the reaction Co(CH2CHCH2)* + H* → Co* + CH3CHCH2* on Co/Si-terminated CoSi2(110) by harmonic transition-state theory on RPBE//rev-vdW-DF2 (remark: the saddle is only one stage's, and another may be higher; DFT didn't follow the whole path) → log10 of the forward rate coefficient in s⁻¹ per surface site at 200 °C, for unit coverages of the reactants 7.5, log10 of the forward rate coefficient in s⁻¹ per surface site at 300 °C, for unit coverages of the reactants 8.5, log10 of the forward rate coefficient in s⁻¹ per surface site at 400 °C, for unit coverages of the reactants 9.2, base-10 logarithm of the per-site reverse rate constant in s⁻¹ at 300 °C and unit coverages -0.2
aqueous reaction H14F2Si10 (SMILES F[Si]1(F)[SiH]2[SiH2][SiH]3[SiH2][SiH]([SiH2]2)[SiH2][SiH]1[SiH2]3) + S(O)2(OH)(OOH) → H14F2OSi10 (SMILES F[Si]1(F)O[SiH]2[SiH2][SiH]3[SiH2][SiH]([SiH2]2)[SiH2][SiH]1[SiH2]3) + H2SO4, non-ionized species at 1 mol·L⁻¹ in pure water, solvent not modeled explicitly by DLPNO-CCSD(T)/CBS//B3LYP-D4 plus ωB97M-V/SMD solvation (remark: checked against only a few measurements) → ΔG at 25 °C -546.1 kJ/mol
amorphous oxide of Ga and Zn in the atomic ratio 5:1, O atom (bonded to 3 Ga; 2.40 Å from the defect) at an O vacancy (charge +2; the missing O was bonded to 3 Ga; nearest metals Ga at 1.9 Å, Ga at 2.6 Å, Ga at 2.8 Å, Ga at 3.0 Å and Ga at 3.0 Å) by LAK on r²SCAN geometries (remark: such values missed their lab check; a learned potential made the glass; includes a lasting rearrangement of the glass) → nuclear quadrupole coupling constant C_Q of ¹⁷O 3.58 MHz
amorphous InGaZnO_x (In/Ga/Zn molar ratio 1/1/4), Ga atom (neighbours O at 1.89, 1.90, 1.94, 1.98 and 2.08 Å; nearest metal Zn at 3.20 Å; 2.57 Å from the defect) at interstitial H (charge +1; as a hydroxyl; nearest metals Zn at 2.3 Å, Ga at 2.4 Å, Zn at 2.5 Å, Ga at 2.6 Å and Zn at 3.1 Å) by HSE06 on r²SCAN geometries (remark: such values missed their lab check; a learned potential made the glass; includes a lasting rearrangement of the glass; the sign means little, as η is near 1) → C_Q(⁷¹Ga) -8.0 MHz, electric field gradient asymmetry parameter 0.90
reaction dmap* → CH3N(CH3)CH2C(CH3)O* + H* on Ni-terminated δ-Ni2Si(100) (axes b < a < c) precovered with 15.3 Si per nm², 1.05 nm² cell, dmap: 1-dimethylamino-2-propoxide by r²SCAN+rVV10//rev-vdW-DF2 (remark: the same calculation in rev-vdW-DF2 missed its lab check on clean surfaces' barriers; the surface itself rearranges; a structure isn't fully relaxed) → reverse barrier referenced to the products adsorbed separately 1.64 eV
a-In-Sn-Zn-O (In:Sn:Zn = 3:1:2) containing an H_i defect, EF = E_CBM, μ = ½E(H₂) by HSE06 (relaxed in HSE06) (remark: a learned potential made the glass; not checked against measurements) → std. dev. of formation energy over sites, q = +1 0.17 eV, RMS deviation of the formation energy from its site average (q = -1, q = -1 limited to hydride configurations) 0.23 eV
a 2-atom Al cluster on hydroxylated monoclinic HfO2(-111), with 2.3 terminal OH and 2.3 bridging OH per nm², lowest form found, unreacted with the surface by rev-vdW-DF2 (remark: the same calculation in r2SCAN+rVV10 missed its lab check; rests on an intact structure that is metastable against reacting with the surface) → Eb/n relative to isolated adatoms (positive = attractive) -0.02 eV, E_detach (one atom to an isolated adatom) -0.04 eV, formation energy per metal atom (reference: bulk metal) 1.23 eV, cluster binding energy per atom with respect to atoms in vacuum (> 0 if bound) 2.12 eV
Ga vacancy-H complex in the near-interface region of Al₂O₃ on As-terminated (001) In₀.₅Ga₀.₅As, in the In₀.₅Ga₀.₅As, 5.4 Å away from interface 1 with Al₂O₃, top (001) face, arsenic termination by HSE06 (remark: one site in one model; includes a wider rearrangement of the stack; this method missed its lab check) → ε(+2/0) − E_VBM, In₀.₅Ga₀.₅As 0.16 eV, ε(0/-2) − E_VBM, In₀.₅Ga₀.₅As 0.27 eV